rhombohedral AgTaO₃ (space group R3c, #161) by PBE0 => calculated E_g^dir 4.37 eV